{"compound": "FeInO6Te", "space_group": "P4_2nm, tetragonal", "method": "r2SCAN+U and HSE06", "ωLO,max [1/cm]": 765}
{"compound": "La4O13Si3Sr", "space_group": "P6_3, hexagonal", "method": "DFT (r2SCAN)", "remark": "signs depend on the cell's orientation", "piezoelectric charge coefficient d14 [pC/N]": -0.8, "piezoelectric charge coefficient d15 [pC/N]": 1.5, "piezoelectric charge coefficient d31 [pC/N]": 0.8, "piezoelectric charge coefficient d33 [pC/N]": -0.4}
{"compound": "Zr2Ni2GaBi", "space_group": "I-42d", "method": "DFT (r2SCAN)", "Zr c-axis RMS displacement at 298 K [Å]": 0.065, "rms displacement of Zr perpendicular to c at 298 K [Å]": 0.066, "Ni c-axis RMS displacement at 298 K [Å]": 0.070, "rms displacement of Ni perpendicular to c at 298 K [Å]": 0.070, "Ga c-axis RMS displacement at 298 K [Å]": 0.070, "rms displacement of Ga perpendicular to c at 298 K [Å]": 0.076}
{"compound": "Ba3O6RhSc", "space_group": "R-3c, rhombohedral", "system": "T/K = 600", "method": "DFT (r2SCAN)", "lattice thermal conductivity [W m⁻¹ K⁻¹]": 3.1, "kL (no isotope scattering) [W m⁻¹ K⁻¹]": 3.1, "lattice thermal conductivity at a grain size of 100 nm [W m⁻¹ K⁻¹]": 2.6, "lattice component of thermal diffusivity [mm²/s]": 1.2, "heat capacity at constant volume (Cv) [MJ/(m³ K)]": 2.57, "anharmonic phonon linewidth as a percentage of phonon frequency (weighted by heat capacity)": 3.4}
{"compound": "K2NiF4-type F4FeK2", "method": "r2SCAN+U", "net magnetic moment μ [μB/atom]": 0.00}
{"compound": "stillwellite-type barium borophosphate", "system": "T/K = 600", "method": "DFT (r2SCAN)", "median heat-carrier speed in the least thermally conductive direction [km/s]": 2.1, "median relaxation time τ of the heat carriers in the most thermally resistive direction [ps]": 4.2}
{"compound": "GaN4TaZn2", "space_group": "Pmn2_1, orthorhombic", "method": "DFT (r2SCAN)", "calculated direct band gap with SOC [eV]": 3.12}
{"compound": "ordered CdTe0.75S0.25", "space_group": "Pmm2, orthorhombic", "system": "T/K = 300", "method": "r2SCAN+rVV10", "phonon frequency below which 50% of the heat is carried [1/cm]": 22, "phonon frequency below which 90% of the heat is carried [1/cm]": 59}
{"compound": "As3Cd4Cs", "space_group": "P4/mmm, tetragonal", "method": "r2SCAN+rVV10", "vibrational free energy at 50 K [meV per atom]": 17, "vibrational free energy at 100 K [meV per atom]": 9, "vibrational free energy at 200 K [meV per atom]": -23, "vibrational free energy at 298 K [meV per atom]": -66, "vibrational free energy at 600 K [meV per atom]": -242, "vibrational free energy at 1000 K [meV per atom]": -536}
{"compound": "In2STe2", "space_group": "Imm2, orthorhombic", "method": "DFT (r2SCAN)", "remark": "signs depend on the cell's orientation", "second-order NLO tensor element d31 [pm/V]": -72.8, "second-order NLO tensor element d32 [pm/V]": 55.1, "second-order NLO tensor element d33 [pm/V]": -27.5}
{"compound": "BiKLi6O6", "space_group": "R-3m, rhombohedral", "system": "T/K = 600", "method": "DFT (r2SCAN)", "median mean free path of heat carriers [nm]": 18, "median group velocity vg of the heat carriers [km/s]": 3.1, "thermal-conductivity-weighted median phonon lifetime [ps]": 6.6}
{"compound": "Cl6CrNa3", "space_group": "P-31c, trigonal", "system": "T/K = 300", "method": "r2SCAN+U", "lattice thermal conductivity [W m⁻¹ K⁻¹]": 0.92, "kL (no isotope scattering) [W m⁻¹ K⁻¹]": 0.92, "lattice thermal conductivity at a grain size of 100 nm [W m⁻¹ K⁻¹]": 0.77, "lattice component of thermal diffusivity [mm²/s]": 0.57, "heat capacity at constant volume (Cv) [MJ/(m³ K)]": 1.61, "anharmonic phonon linewidth as a percentage of phonon frequency (weighted by heat capacity)": 5.5}